First-principles data

amorphous In-Ga-Zn oxide (In:Ga:Zn = 3:1:1), O atom (bonded to 3 In and 1 Zn; 3.44 Å from the defect) at an O vacancy with one H 3.9 Å away (charge -1; as H on metal; the missing O was bonded to 2 In and 1 Zn; the metals nearest to the vacant site are Ga at 1.1 Å, Zn at 1.8 Å, Zn at 2.0 Å, In at 3.3 Å and Zn at 3.4 Å)
functional: HSE06 on r2SCAN geometries
remark: such values missed their lab check; a learned potential made the glass; it may ionize in a larger cell; metals trap two of the electrons, and in HSE06 such forms are almost never as stable as charge +1
¹⁷O C_Q: -1.93 MHz

pristine Mo(110), O atom (bonded to C, and to 2 Mo of the surface; one of 2 alike) of intact adsorbed dicobalt hexacarbonyl tert-butylacetylene, adsorbed at a surface density of 0.65 × 10¹⁴ per cm²
functional: r2SCAN ΔSCF on r2SCAN+rVV10 geometries
remark: its lab check passed, but had no case like this; partly dissociated, with a bond stretched by over 18%
binding energy of the O 1s photoemission line (zero at the Fermi level, calibrated using one measured line): 531.26 eV